Calculated properties

According to r²SCAN+rVV10 shifted to the HSE06 gap, tetragonal LiCd2GaSe4 (I-4, #82) has a calculated absorption onset relative to the band gap of 0.03 eV, a lowest photon energy with direct absorption coefficient α_dir ≥ 10 μm⁻¹ of 3.41 eV, a coefficient of direct absorption for 589 nm light of 0.00 per μm and an ideal solar conversion efficiency of a 0.5 micron thick PV cell without phonon-assisted absorption of 15.6 %.

At the r²SCAN level, tetragonal AgAu2Bi2 (P4/mbm, #127) shows an unscreened Drude ħω_p of 5.84 eV, a lowest unscreened intraband plasma energy over electric-field directions of 5.48 eV, a lowest plasmon energy of 11.01 eV, a −ε1/ε2 at 633 nm of 0.45, a solar absorptance of an opaque sample of 30 % and a visible light transmission (VLT) through a 10 nm film of 18 %.

At the r²SCAN level, CuSeO3 (Pbca) shows a first-order pressure coefficient of the electronic gap of -7.9 meV/GPa, a calculated bandgap volume deformation potential αV of 0.41 eV, a calculated V(∂Eg^dir/∂V) of 0.45 eV, a slope of ln(magnetic moment) vs. ln(volume) of -0.07 and a bulk modulus of elasticity of 52.0 GPa.

At the r²SCAN level, beta-CdUO4 shows a c-axis electron effective mass of 7.2 m_e, an electron effective mass me* along the b direction of 13 m_e and a conduction-band effective mass along a of 32 m_e.